- tetragonal MgZrCu (space group I4mm): r2SCAN λ at the reflectance dip 510 nm, R at the reflectance dip 43 %
- tetragonal U<sub>2</sub>PtC<sub>2</sub> (space group I4/mmm): r2SCAN U-6d N(E<sub>F</sub>) per eV per U atom 0.27, U-5f N(E<sub>F</sub>) per eV per U atom 1.06, Pt-5d N(E<sub>F</sub>) per eV per Pt atom 0.13, C-2p N(E<sub>F</sub>) per eV per C atom 0.091
- orthorhombic WMnB (space group Pnma): r2SCAN saturation magnetic polarisation J<sub>s</sub> 0.70 T, P(E<sub>F</sub>) 12 %
- BaMgGa2 (space group Pnma): r2SCAN V/N 27.2 Å³/atom
- orthorhombic WNiB (space group Pnma): r2SCAN Drude plasma frequency 3.20 eV, root-mean-square Fermi velocity 2.66 ×10⁵ m/s, figure of merit ρ<sub>0λ</sub> 14.0 ×10⁻¹⁶ Ω m², ω<sub>p</sub>,min 3.08 eV, ħω_p (max) 3.27 eV, ρλ along the most favorable axis 13.2 ×10⁻¹⁶ Ω m²
- cubic Sr<sub>2</sub>RhZrO<sub>6</sub> (space group Fm-3m): r2SCAN highest O NQR frequency 1.17 MHz
- monoclinic C<sub>15</sub>H<sub>14</sub>N<sub>2</sub>O<sub>3</sub> (space group C2/c): HSE06 calculated direct band gap 3.75 eV, calculated band gap in the presence of spin-orbit coupling 3.75 eV
- monoclinic ScHf<sub>5</sub>P<sub>6</sub> (space group C2/m): r2SCAN bulk modulus B<sub>0</sub> 143 GPa
- CsPuGeTe3 (space group P21/m): r2SCAN+rVV10 magnetic moment 0.83 μB/atom
- monoclinic Ca<sub>3</sub>Ce<sub>2</sub>HfP<sub>6</sub> (space group C2/m): r2SCAN calculated direct band gap 0.80 eV, calculated band gap in the presence of spin-orbit coupling 0.62 eV
- trigonal PtS<sub>2</sub>O<sub>6</sub>F<sub>2</sub> (space group P-3): r2SCAN+rVV10 shifted to the HSE06 gap ordinary refractive index at 589 nm 1.71, refractive index n in the crystallographic c direction at λ = 589 nm 1.63
- rhombohedral Zr<sub>6</sub>SbN (space group R-3), 121Sb Mössbauer resonance: r2SCAN Sb isomer shift δ (vs. InSb) 2.46 mm/s, Sb quadrupole coupling constant -2.90 mm/s, EFG V<sub>zz</sub> (Sb) 6.62 ×10²¹ V/m², Sb quadrupolar asymmetry parameter η<sub>Q</sub> 0.00
- Sr2NiH6 (space group Cmce): r2SCAN Ni–H nearest-neighbor distance 1.53 Å, Sr–H nearest-neighbor distance 2.41 Å
- monoclinic Pd<sub>5</sub>B (space group P2<sub>1</sub>/c): r2SCAN Pd 4d orbital occupancy per atom 9.3, centroid of the occupied Pd 4d PDOS (E<sub>F</sub> = 0) -2.66 eV, B 2p orbital occupancy per atom 2.2, centroid of the occupied B 2p PDOS (E<sub>F</sub> = 0) -5.05 eV
- FeThF6 (space group I4/mmm): r2SCAN+U magnetic moment 0.50 μB/atom
- K2RhNp3O12 (space group P1): r2SCAN+U magnitude of the Rh spin magnetic moment with spin-orbit coupling 0.49 μ_B, magnitude of the Np spin magnetic moment with spin-orbit coupling 0.93 μ_B, total spin moment (SOC included) 1.91 μB per formula unit
- C22H28Cd2Cl2N4O6 (space group P-1): r2SCAN with spin–orbit coupling bandgap (r2SCAN, SOC included) 3.90 eV
- triclinic C<sub>18</sub>H<sub>12</sub>F<sub>4</sub>MnN<sub>2</sub>O<sub>6</sub> (space group P-1): r2SCAN+rVV10 formation energy -0.54 eV/atom
- Rh8Sn (space group I4/mmm): r2SCAN EFG V<sub>zz</sub> (Sn) 1.94 ×10²¹ V/m², Sn quadrupolar asymmetry parameter η<sub>Q</sub> 0.00
- orthorhombic Mg<sub>8</sub>Au<sub>3</sub>Sn<sub>2</sub> (space group Cmmm): r2SCAN bare Drude plasma energy 4.18 eV, unscreened plasma energy (minimum over polarisation directions) 3.50 eV, ħω of the lowest plasmon 10.53 eV, Q<sub>LSP</sub> (−ε′/ε″) at 633 nm 0.25, solar-weighted absorptance of an optically thick sample 38 %, visible light transmittance of a 10 nm film 27 %
- rhombohedral AgUSe<sub>3</sub> (space group R-3): r2SCAN+rVV10 average QTAIM charge of Ag 0.44 e, average QTAIM charge of U 1.97 e, average QTAIM charge of Se -0.80 e
- C6H8BKN4 (space group Cmc21): r2SCAN+rVV10 intralayer electron effective mass 2.0 m_0, conduction-band density-of-states effective mass 2.2 m_0, effective density of states in the conduction band at 300 K 8.4e+19 cm⁻³, energy separation to the next conduction band 0.07 eV, m<sub>h</sub> 18 m_0, in-plane hole mass 18 m_0
- tetragonal PaBr<sub>4</sub>F (space group I4/m): r2SCAN+rVV10 m<sub>h</sub>* (ab plane) 3.7 m_0, hole effective mass along the c axis 6.5 m_0
- Cs2NiCrS4 (space group Fddd): r2SCAN+rVV10 a-axis hole mass m<sub>h</sub>,a 1.1 m_0, effective mass of holes in the b direction 3.4 m_0
- rhombohedral Ba<sub>2</sub>NCl (space group R-3m): r2SCAN+rVV10 shifted to the HSE06 gap calculated onset energy in excess of the band gap E<sub>g</sub> 0.43 eV, photon energy at which the direct absorption coefficient reaches 10 μm⁻¹ 2.96 eV, direct contribution to the absorption coefficient at 589 nm 0.23 per μm, photovoltaic efficiency limit of a 0.5 μm film from direct optical transitions 14.1 %
- tetragonal PdAuGa<sub>4</sub> (space group I4<sub>1</sub>/amd): r2SCAN optical absorption per unit volume of a small spherical particle in water between 400 and 700 nm 14 μm²/μm³, optical absorption per unit volume of a small spherical particle in water between 700 and 1350 nm 2.8 μm²/μm³
- trigonal NiAgBi<sub>2</sub> (space group P-3m1): r2SCAN worst-axis ρ<sub>0λ</sub> 25.6 ×10⁻¹⁶ Ω m²
- orthorhombic V<sub>2</sub>O<sub>4</sub>(SO<sub>4</sub>) (space group Pnma): r2SCAN with spin–orbit coupling magnitude of the valence-band spin splitting 0.00 meV, valence-band spin-splitting coefficient α 0.00 eV Å, spin splitting Δ<sub>CB</sub> 0.00 meV, conduction band spin splitting parameter α<sub>c</sub> 0.00 eV Å
- UMo2O8 (space group Pban): r2SCAN+U shifted to the HSE06 gap long-wavelength index of refraction 2.76, ion-clamped dielectric constant 7.62, refractive index at 589 nm 1.99, optical anisotropy Δn in the long-wavelength limit 0.814, birefringence Δn at 589 nm 2.063, photon energy at which the direct absorption coefficient reaches 1 μm⁻¹ 1.36 eV
- monoclinic KSnS<sub>4</sub> (space group P2<sub>1</sub>/c): r2SCAN+rVV10 band-gap shift per unit pressure -16.8 meV/GPa, calculated change in band gap per unit volumetric strain 0.36 eV, calculated change in the smallest direct energy gap per unit volumetric strain 0.11 eV, B 21.2 GPa
- Y6P5Br (space group C2/m): r2SCAN reflectance at a wavelength of 450 nm 31 %, reflectance at a wavelength of 550 nm 29 %, reflectance at a wavelength of 633 nm 23 %, reflectance at a wavelength of 650 nm 21 %
- tetragonal Mg<sub>30</sub>MnSnO<sub>32</sub> (space group P4/mmm): r2SCAN+U shifted to the HSE06 gap long-wavelength index of refraction 1.81, ion-clamped dielectric constant 3.26, refractive index at 589 nm 1.86, optical anisotropy Δn in the long-wavelength limit 0.025, birefringence Δn at 589 nm 0.036, Abbe number 16